Simulation summary

## CaMgGe2O6 (R3)
DFT (r2SCAN) results
hole mass in the heaviest direction: 9.23 mₑ
holes' distance to the next band at their edge: 0.31 eV
electrons' least distance to the next band, among the states near their edge: 2.90 eV
holes' least distance to the next band, among the states near their edge: 0.07 eV
distance from the electrons' edge to the other spin's: 0.00 eV
distance from the holes' edge to the other spin's: 0.00 eV

## PbMoO4 (I4_1/amd, tetragonal)
hybrid DFT (HSE06) results
calculated least direct gap: 3.97 eV

## La2Os2I (P6_3/mmc, hexagonal)
r2SCAN+rVV10 results
net magnetic moment: 0.04 μB per atom

## B2SO6 (Ibam, orthorhombic)
DFT (r2SCAN) results
electronic permittivity: 2.74